DFT (r2SCAN) run on Ba3Ag4Cd4 (Immm, No. 71) finished: energy of formation = -0.29 eV/atom
DFT (r2SCAN) run on KNa2P3O9 (P-1, No. 2) finished: energy of formation = -2.42 eV/atom
r²SCAN+rVV10 run on Ag3SbTe2S2 (C2, No. 5) finished: energy of formation = -0.07 eV/atom
DFT (r2SCAN) run on La3O3Se (R-3) finished: energy of formation = -3.28 eV/atom
DFT (r2SCAN) run on Li2CdTiO4 (P4122) finished: energy of formation = -2.40 eV/atom
hybrid DFT (HSE06) run on lithium nickel vanadate (LiNiVO4) (P4322, No. 95) finished: energy of formation = -2.19 eV/atom
DFT (r2SCAN) run on BaTb2O4 (Pnma, No. 62) finished: energy of formation = -3.59 eV/atom
r²SCAN+U run on CaMn3(P2O7)2 (P21/c, No. 14) finished: energy of formation = -2.61 eV/atom
DFT (r2SCAN) run on B2 LuZn finished: energy of formation = -0.38 eV/atom
DFT (r2SCAN) run on MgZnGa (Pnma, No. 62) finished: energy of formation = -0.13 eV/atom
r²SCAN+rVV10 run on MgTiRh (P4/nmm, No. 129) finished: energy of formation = -0.58 eV/atom
DFT (r2SCAN) run on ScFeCo2 (R-3m, No. 166) finished: energy of formation = -0.23 eV/atom
r²SCAN+rVV10 run on BaGaAlS4 (P4/nbm) finished: energy of formation = -1.56 eV/atom
HSE06+D3 run on Sc3BO6 (Cmc21, No. 36) finished: energy of formation = -3.48 eV/atom
r²SCAN+rVV10 run on SrSn(PO4)2 (C2/m, No. 12) finished: energy of formation = -2.63 eV/atom
DFT (r2SCAN) run on Y4RhAl (F-43m, No. 216) finished: energy of formation = -0.53 eV/atom
r²SCAN+rVV10 run on Y2AgS (Cmcm) finished: energy of formation = -1.31 eV/atom
DFT (r2SCAN) run on HoFe3Ge2 (P63/mmc, No. 194) finished: energy of formation = -0.38 eV/atom
hybrid DFT (HSE06) run on SrGeO3 (Pm-3m) finished: energy of formation = -2.27 eV/atom
HSEsol run on MgZn7Sn8As16 (I-4) finished: energy of formation = -0.26 eV/atom
DFT (r2SCAN) run on Hf2C (P-3m1) finished: energy of formation = -0.74 eV/atom
DFT (r2SCAN) run on V12Al3C8 (P63/mcm, No. 193) finished: energy of formation = -0.64 eV/atom
HSE06+D3 run on As2Se3 (P21/c) finished: energy of formation = -0.12 eV/atom; vs experiment: formation enthalpy -102.5 kJ/mol (monoclinic, 298.15 K)
r²SCAN+rVV10 run on Sr2CaF6 (P-3m1) finished: energy of formation = -4.27 eV/atom